Simulation summary

We ran DFT-r2SCAN on stannite CdCu2GeSe4 (uniaxial strain ε = +0.8% along [100]) and found that its c-axis length is 11.04 Å, its theoretical density is 5.637 g/cc, its mean nearest-neighbour (NN) spacing is 2.441 Å, its smallest first-neighbour distance of selenium is 2.408 Å, its d_max from Se to its first coordination shell is 2.665 Å and its mean transverse strain ε_trans is -0.311 %. Experiment gives unstrained CdCu2GeSe4 (stannite, I-42m) a density of 5.707 g/cm³ (300 K, X-ray). Experiment gives unstrained CdCu2GeSe4 (α, stannite type, I-42m) a = 5.748, c = 11.053 Å.